DFT results

* Ta5Nb5Ru2 in #10, superlattice with 1/1 periodicity: SCAN (remark: doubtful: it includes the strain energy of another functional's geometry) formation energy -0.21 eV/atom
* Ta2Zn3Pt3 in #25, superlattice with 1/1 periodicity: mBEEF computed Eg 0.00 eV
* Cd3Zn3Se2Te4 in #6: DFT-r2SCAN ρ_calc 5.611 g/cm3, average nearest-neighbor distance 2.609 Å, a-axis lattice constant 7.620 Å, lattice constant b 4.363 Å, cell length c 10.70 Å, conventional-cell β 90.22 °
* ScGaInAlN4 in P1, 2 + 2 superlattice: DFT-HSE06 (remark: doubtful: the cells may differ in a second way, such as a distortion that only some of them made, so their differences needn't come from the stated change) photon energy at which the absorption coefficient reaches 10 μm⁻¹ 4.337 eV